Calculated properties

Q: What does PET-OMat-S (machine-learned potential) give for TaTi2Mo5 in I4/mmm?
A: The frequency of the lowest Γ-point optical mode (negative values denote imaginary frequencies) is 139.3 1/cm.

Task: estimate the optPBE-vdW result for Ag2GeHgS3Te in Cm, monoclinic ((001)-plane biaxial strain: +3%).
Answer: frequency of the lowest Γ-point optical mode (negative values denote imaginary frequencies) 10.80 1/cm

Task: estimate the hybrid DFT (HSE06) result for Cu2MgSeSiTe3 in Cm, monoclinic ((001)-plane biaxial strain: +1.5%).
Answer: frequency of the lowest Γ-point optical mode (negative values denote imaginary frequencies) 52.86 1/cm

Q: What does hybrid DFT (HSE06) give for ZnVN2 in R-3m?
A: The frequency of the lowest Γ-point optical mode (negative values denote imaginary frequencies) is 76.23 1/cm.

Task: estimate the PET-OMat-S (machine-learned potential) result for α-cobalt in P63/mmc, hexagonal (strained +3% in shear between [1-100] and [0001]).
Answer: frequency of the lowest Γ-point optical mode (negative values denote imaginary frequencies) 149.9 1/cm

Task: estimate the DFT (PBEsol) result for ordered Sc0.5In0.25Al0.25N in R-3m, rhombohedral ((0001)-plane biaxial strain: -0.75%).
Answer: frequency of the lowest Γ-point optical mode (negative values denote imaginary frequencies) 120.0 1/cm, average κL at room temperature 10.65 W/m·K, κL (⊥ c, 300 K) 12.61 W/m·K, κL along the c axis at room temperature 6.740 W/m·K and orientation-averaged phonon thermal conductivity at room temperature for isotopically pure material 10.66 W/m·K

Task: estimate the DFT (PBEsol) result for CCuMo2 in P63/mmc, hexagonal.
Answer: frequency of the lowest Γ-point optical mode (negative values denote imaginary frequencies) 62.14 1/cm

Task: estimate the DFT (PBEsol) result for Au4Mg3Zr in Im-3m, cubic.
Answer: frequency of the lowest Γ-point optical mode (negative values denote imaginary frequencies) 16.36 1/cm

Q: What does DFT (PBEsol) give for gold(III) phosphate in C2/c, monoclinic?
A: The frequency of the lowest Γ-point optical mode (negative values denote imaginary frequencies) is 95.30 1/cm, the average κL at room temperature is 12.76 W/m·K and the orientation-averaged phonon thermal conductivity at room temperature for isotopically pure material is 12.77 W/m·K.

Q: What does MACE-MPA-0 (machine-learned potential) give for Hf5Ni in P4/mmm, tetragonal (in the unit cell of Hf5Pd)?
A: The frequency of the lowest Γ-point optical mode (negative values denote imaginary frequencies) is 43.14 1/cm.

Task: estimate the DFT (r2SCAN) result for K2CaH3F in Immm (-0.5% biaxial strain in the (001) plane).
Answer: frequency of the lowest Γ-point optical mode (negative values denote imaginary frequencies) 72.28 1/cm

Task: estimate the PET-MAD-S 1.6 (machine-learned potential) result for C3MoN3Ti5 in P3m1, trigonal.
Answer: frequency of the lowest Γ-point optical mode (negative values denote imaginary frequencies) 95.41 1/cm

Q: What does GFN1-xTB (tight binding) give for CGe4SiSn2 in Fmm2, orthorhombic (ε = +2.4% along [001], all other strain components zero)?
A: The frequency of the lowest Γ-point optical mode (negative values denote imaginary frequencies) is 50.02 1/cm.

Q: What does PET-MAD-S 1.6+D3(BJ) (machine-learned potential) give for ZnSnSb2 in I-42d (-3% uniaxial strain along [110])?
A: The frequency of the lowest Γ-point optical mode (negative values denote imaginary frequencies) is 54.64 1/cm.

Q: What does SevenNet-0 (machine-learned potential) give for C4Mo2TiW in Pmm2, orthorhombic?
A: The frequency of the lowest Γ-point optical mode (negative values denote imaginary frequencies) is 80.14 1/cm.

Q: What does DFT (r2SCAN) give for MoTa2 in P4/nmm, tetragonal?
A: The frequency of the lowest Γ-point optical mode (negative values denote imaginary frequencies) is 73.72 1/cm.